Computed values

Task: estimate the WC result for Bi2SeO6 in Ccce (remark: doubtful).
Answer: hole effective mass (harmonic mean over directions) 1.576 mₑ

Task: estimate the HSE result for Li2SiWO6 in R3 (remark: doubtful: two programs disagree under PBEsol).
Answer: hole effective mass (harmonic mean over directions) 2.460 mₑ

Q: What does SG4 give for Zn4SeTe2S in Cm?
A: The hole effective mass (harmonic mean over directions) is 0.259 mₑ.

Q: What does GGA-PBEsol give for K2CdGeSe3S in P2 (remark: doubtful)?
A: The hole effective mass (harmonic mean over directions) is 0.907 mₑ.

Task: estimate the r²SCAN result for Ca3MgMo4O16 in C2 (remark: doubtful).
Answer: hole effective mass (harmonic mean over directions) 3.664 mₑ

Task: estimate the revTPSS result for Li3La3Pd2PtSi3 in Imm2 (remark: doubtful: the gap is so narrow that the bands may be inverted).
Answer: hole effective mass (harmonic mean over directions) 0.390 mₑ

Q: What does DFT-LDA give for beta-cristobalite SiO2 in I-42d ([100], [001] shear strain component = +4.5%) (remark: doubtful)?
A: The hole effective mass (harmonic mean over directions) is 1.946 mₑ.

Q: What does r²SCAN give for Ba2PbTe3 in P-3m1 (+1% biaxial strain in the (0001) plane)?
A: The hole effective mass (harmonic mean over directions) is 0.601 mₑ, the strain energy Es is 1.081 meV/atom and the average in-plane normal stress (+ tensile, − compressive) is 0.461 GPa.

Task: estimate the GAM result for GeAt2 in P63mc (on the lattice of SnAt2) (remark: doubtful).
Answer: hole effective mass (harmonic mean over directions) 0.775 mₑ

Q: What does GGA-PBEsol give for SrAuSeF in P4/nmm (remark: doubtful: the gap is so narrow that the bands may be inverted)?
A: The hole effective mass (harmonic mean over directions) is 0.303 mₑ.

Task: estimate the PBEsol+D3(BJ) result for BiTeF in P3m1 (remark: doubtful: it relaxed to a cell whose proportions differ from the given one's by over 8%).
Answer: hole effective mass (harmonic mean over directions) 0.324 mₑ

Task: estimate the HSE12s result for C17H10N5O8Se4 in P-1 (remark: doubtful).
Answer: hole effective mass (harmonic mean over directions) 2.091 mₑ

Q: What does TASK give for NaHSe in P2_1/m ([001], [010] shear strain component = +0.75%) (remark: doubtful)?
A: The hole effective mass (harmonic mean over directions) is 0.986 mₑ.

Task: estimate the GGA-PBEsol result for Li2Ga2O3Te in C2 (remark: doubtful).
Answer: hole effective mass (harmonic mean over directions) 1.375 mₑ

Q: What does vdW-DF-cx give for Rb4F3Br in Pmmm (remark: doubtful)?
A: The hole effective mass (harmonic mean over directions) is 1.642 mₑ.

Q: What does r2SCAN+D3(BJ) give for Al2IBr in C2/m?
A: The hole effective mass (harmonic mean over directions) is 0.297 mₑ.

Q: What does r2SCAN+SOC give for RbCrTe2O8 in P-3 (remark: doubtful)?
A: The hole effective mass (harmonic mean over directions) is 8.707 mₑ.

Task: estimate the HLE17 result for As2S2Se in R-3m.
Answer: hole effective mass (harmonic mean over directions) 0.570 mₑ

Q: What does GGA-PBEsol give for Pb2STe in I-42d (remark: doubtful)?
A: The hole effective mass (harmonic mean over directions) is 0.560 mₑ.

Q: What does rev-vdW-DF2 give for SnAt2 in P63mc?
A: The hole effective mass (harmonic mean over directions) is 0.411 mₑ.

Q: What does r2SCAN+rVV10+SOC give for C9Fe3O9Te2 in P-1 (remark: doubtful)?
A: The hole effective mass (harmonic mean over directions) is 4.678 mₑ.

Task: estimate the r²SCAN result for chalcopyrite CuAlS2 ([100], [001] shear strain component = +2.25%).
Answer: hole effective mass (harmonic mean over directions) 0.878 mₑ, strain energy Es 1.554 meV/atom and shear component of the stress tensor 1.195 GPa
In the lab, unstrained CuAlS2 (I-42d) shows a hole mass of 1.1 m_e (single crystal, heavy holes, topmost valence band V1, from exciton translation mass 1.0-1.3, exciton reflectivity analysis).

Q: What does GGA-PBEsol give for a two-dimensional (2D) nanosheet of InGa2TeSe2?
A: The hole effective mass (harmonic mean over directions) is 0.223 mₑ.

Q: What does rev-vdW-DF2 give for LaYAl2O6 in Imm2 (at 9 GPa) (remark: doubtful)?
A: The hole effective mass (harmonic mean over directions) is 1.031 mₑ.

Q: What does r²SCAN give for HfGeN2O in Cc (biaxial ε∥ = -1.5%, (001) plane)?
A: The hole effective mass (harmonic mean over directions) is 2.525 mₑ, the strain energy Es is 4.158 meV/atom and the average in-plane normal stress (+ tensile, − compressive) is -2.485 GPa.

Task: estimate the r²SCAN result for α-Al4SiC4 (biaxial ε∥ = -3%, (0001) plane).
Answer: hole effective mass (harmonic mean over directions) 1.021 mₑ, strain energy Es 33.49 meV/atom and average in-plane normal stress (+ tensile, − compressive) -16.93 GPa

Task: estimate the GGA-PBEsol result for RbTaP2O8 in C2/m (under uniaxial strain of +1.5% in the [001] direction) (remark: doubtful).
Answer: hole effective mass (harmonic mean over directions) 3.316 mₑ

Q: What does r2SCAN+rVV10 give for PbS2O8 in C2/m (remark: doubtful)?
A: The hole effective mass (harmonic mean over directions) is 4.474 mₑ.

Task: estimate the GGA-PBEsol result for CuGaSi2O6 in R3 (-2% biaxial strain in the (0001) plane) (remark: doubtful).
Answer: hole effective mass (harmonic mean over directions) 4.997 mₑ

Task: estimate the GGA-PBEsol result for RbMg4Sb3 in P4/mmm (under uniaxial strain of -1% in the [001] direction).
Answer: hole effective mass (harmonic mean over directions) 0.508 mₑ, strain energy Es 0.297 meV/atom and tension-positive uniaxial stress -0.315 GPa

Q: What does AM05 give for Ca4H6BrCl in C2/m (under uniaxial strain of +1.5% in the [010] direction)?
A: The hole effective mass (harmonic mean over directions) is 0.210 mₑ.

Q: What does optB88-vdW give for GaAlSb2 in R3m?
A: The hole effective mass (harmonic mean over directions) is 0.071 mₑ.